Simulation summary

Formula, Symmetry, Case, Theory, Remark, Result
diamond (C), -, complex of a substitutional Si impurity and a substitutional Al impurity, HSE06 hybrid DFT, -, binding energy E_b (energy cost of separating the pair) for Fermi level at the valence band maximum 1.14 eV; binding energy E_b (energy cost of separating the pair) for Fermi level in the middle of the gap -3.16 eV; binding energy E_b (energy cost of separating the pair) for Fermi level at the conduction band minimum -3.47 eV; binding energy E_b (energy cost of separating the pair) for neutral pair from neutral constituents -1.38 eV
wurtzite GaN, -, complex of O substituting for N and Li substituting for Ga, HSE06 hybrid DFT, -, binding energy E_b (energy cost of separating the pair) for Fermi level at the valence band maximum 0.80 eV; binding energy E_b (energy cost of separating the pair) for Fermi level in the middle of the gap 1.73 eV; binding energy E_b (energy cost of separating the pair) for Fermi level at the conduction band minimum 1.73 eV; binding energy E_b (energy cost of separating the pair) for neutral pair from neutral constituents 3.89 eV
baddeleyite-type HfO2, -, complex of S substituting for O and Mg substituting for Hf, HSE06 hybrid DFT, Mg_Hf–S_O(+4) may not be converged, binding energy E_b (energy cost of separating the pair) for Mg_Hf^{×} + S_O^{••••} → (Mg_Hf-S_O)^{••••} 4.25 eV
m-ZrO2, -, complex of F substituting for O and C substituting for O, HSE06 hybrid DFT, C_O–F_O(+7) may not be converged; C_O(+6) may not be converged, binding energy E_b (energy cost of separating the pair) for C_O^{••••••} + F_O^{•} → (C_O-F_O)^{•••••••} -0.63 eV
hexagonal La2O3, -, complex of H in an interstitial position and Hf substituting for La, r2SCAN meta-GGA, -, binding energy E_b (energy cost of separating the pair) for Hf_La^{•} + H_i^{•} → (Hf_La-H_i)^{••} 0.46 eV; binding energy E_b (energy cost of separating the pair) for Hf_La^{•} + H_i′ → (Hf_La-H_i)^{×} 0.37 eV
β-Ga2O3, "C2/m, No. 12", complex of Ca substituting for Ga and Be substituting for Ga, HSE06 hybrid DFT, -, binding energy E_b (energy cost of separating the pair) for Be_Ga^{×} + Ca_Ga^{×} → (Be_Ga-Ca_Ga)^{×} 1.20 eV; binding energy E_b (energy cost of separating the pair) for Be_Ga^{×} + Ca_Ga′ → (Be_Ga-Ca_Ga)′ 0.41 eV; binding energy E_b (energy cost of separating the pair) for Be_Ga′ + Ca_Ga′ → (Be_Ga-Ca_Ga)′′ -0.24 eV
α-Al2O3, "R-3c, No. 167", complex of N substituting for O and Ca substituting for Al, PBE0, Ca_Al–N_O(+4) can rearrange into a lower defect; Ca_Al–N_O(+4) may not be converged; the host may rearrange around Ca_Al–N_O(+4), binding energy E_b (energy cost of separating the pair) for Ca_Al^{•} + N_O^{•••} → (Ca_Al-N_O)^{••••} 2.34 eV
sphalerite (ZnS), -, complex of Cl substituting for S and Cl substituting for S, HSE06 hybrid DFT, -, binding energy E_b (energy cost of separating the pair) for Fermi level at the valence band maximum -0.44 eV; binding energy E_b (energy cost of separating the pair) for Fermi level in the middle of the gap -0.44 eV
monoclinic ZnGaInO4, "P2/m, No. 10", "complex of a Ga-site vacancy and W substituting for In, ordered alloy phase", r2SCAN meta-GGA, W_In–v_Ga(0) can rearrange into a lower defect; W_In–v_Ga can rearrange into a lower defect; W_In(+3) may not be converged; v_Ga can rearrange into a lower defect, binding energy E_b (energy cost of separating the pair) for W_In^{•••} + V_Ga′′′ → (W_In-V_Ga)^{×} 3.14 eV
α-quartz SiO2, "P3221, No. 154", complex of N substituting for O and B substituting for Si, r2SCAN meta-GGA, B_Si–N_O(+2) has rearranged away from the named sites; the host may rearrange around B_Si–N_O(+2), binding energy E_b (energy cost of separating the pair) for B_Si^{•} + N_O^{•} → (B_Si-N_O)^{••} 1.91 eV
zinc-blende Si0.5Ge0.5, -, "complex of P substituting for Ge and As substituting for Si, ordered alloy phase", HSE06 hybrid DFT, As_Si–P_Ge(+2) can rearrange into a lower defect; As_Si–P_Ge can rearrange into a lower defect, binding energy E_b (energy cost of separating the pair) for As_Si^{•} + P_Ge^{•} → (As_Si-P_Ge)^{••} -0.72 eV
BN, F-43m, C on N's site next to a vacancy of B, HSE06 hybrid DFT, C_N–v_B can rearrange into a lower defect, binding energy E_b (energy cost of separating the pair) for C_N^{×} + V_B^{×} → (C_N-V_B)^{×} 2.14 eV; binding energy E_b (energy cost of separating the pair) for C_N′ + V_B^{×} → (C_N-V_B)′ 1.06 eV; binding energy E_b (energy cost of separating the pair) for C_N′ + V_B′ → (C_N-V_B)′′ 0.62 eV